Calculated properties

- rhombohedral TlCu<sub>3</sub>S<sub>8</sub> (R-3): r2SCAN+rVV10 cell volume per atom 17 Å³ per atom
- KCr3SeS4 (C2/m): r2SCAN meta-GGA maximum atomic magnetic moment μ<sub>max</sub> 2.80 μ_B, net magnetization 0.39 T, energy of the lowest non-ferromagnetic order relative to the ferromagnetic state -34 meV per magnetic atom
- monoclinic KHP<sub>2</sub>O<sub>6</sub> (C2): r2SCAN meta-GGA enthalpy of formation -2.2 eV/atom
- tetragonal Cs<sub>2</sub>MgHgF<sub>6</sub> (P4/mmm): HSE06 hybrid DFT calculated energy band gap 4.1 eV
- LaFe3Si2 (Imma): GGA-PBE magnetization M 0.5 μB per atom
- tetragonal CaY<sub>2</sub>Ir<sub>6</sub> (I4<sub>1</sub>/amd): GGA-PBE magnetization M 0.0 μB per atom
- cubic Cs<sub>2</sub>ZrTeO<sub>6</sub> (Fm-3m): a learned potential, on a structure that the potential relaxed and DFT didn't MLIP-relaxed volume (no DFT relaxation) 14.02 Å³ per atom, MLIP formation energy (MLIP-relaxed structure, no DFT relaxation) -2.075 eV/atom, energy relative to competing phases from a machine-learning potential, on a geometry optimized with the potential but not with DFT 197 meV atom⁻¹
- monoclinic Ca<sub>2</sub>CoMnO<sub>6</sub> (P2<sub>1</sub>/c): r2SCAN+U density 4.70 g/cm^3, energy relative to competing phases 70 meV atom⁻¹
- monoclinic Ac<sub>2</sub>NiCoO<sub>6</sub> (P2<sub>1</sub>/c): r2SCAN+U enthalpy of formation -2.5 eV/atom
- monoclinic CsMnHP<sub>3</sub>O<sub>10</sub> (C2): r2SCAN+U current spin polarization along the optimal direction 0.0 %, max. AM spin splitting 0.00 eV, average altermagnetic (AM) splitting of opposite-spin bands 0.000 eV
- rhombohedral Cs<sub>3</sub>MoF<sub>6</sub> (R-3m): GGA-PBE enthalpy of formation -2.6 eV/atom
- Sr2PaP2 (R-3m): GGA-PBE enthalpy of formation -1.0 eV/atom
- orthorhombic MgInPTe (I2<sub>1</sub>2<sub>1</sub>2<sub>1</sub>): HSEsol magnetization M 0.0 μB per atom
- tetragonal U<sub>3</sub>Bi<sub>2</sub>N<sub>2</sub> (I4/mmm): GGA-PBE maximum atomic magnetic moment μ<sub>max</sub> 2.63 μ_B, net magnetization 0.46 T, absolute spin polarisation at the Fermi level 95 %, energy of the lowest non-ferromagnetic order relative to the ferromagnetic state 35 meV per magnetic atom
- Cs2TiS3 (Cmcm): r2SCAN+rVV10 density 3.05 g/cm^3, energy relative to competing phases 95 meV atom⁻¹, E<sub>coh</sub> per atom 4.18 eV/atom
- MgAl2Sb2Te (Imm2): HSEsol enthalpy of formation -0.4 eV/atom